First-principles data

Al3Ni (Pnma), Ni on Al's site, site of multiplicity 8 and symmetry 1 / RPBE + dilute-defect thermodynamics (remark: not checked against measurements) / effective formation energy at 300 °C in the stoichiometric crystal 0.97 eV / apparent activation energy of defect formation at 300 °C for a 0.2 at.% Al excess 2.27 eV / apparent activation energy of defect formation at 300 °C for a 0.2 at.% Ni excess 0.00 eV